DFT results

formula, case, method, remark, Mo–N separation for the bond that undergoes scission in the reaction [Å], Mayer bond order of the Mo–N bond broken in the reaction, Al–C separation for the bond that undergoes scission in the reaction [Å], Mayer bond order of the Al–C bond broken in the reaction, Mo-C bond distance (bond that forms during the reaction) [Å], Mayer bond order for the molybdenum–carbon bond established in the course of the reaction
product complex of the gas-phase ligand exchange Mo(N(CH3)2)4 + Al(CH3)3 → Mo(N(CH3)2)3(CH3) + Al(N(CH3)2)(CH3)2, spin multiplicity 1, ωB97X-V, spin-contaminated, 2.47, 0.28, 4.13, 0.00, 2.13, 1.18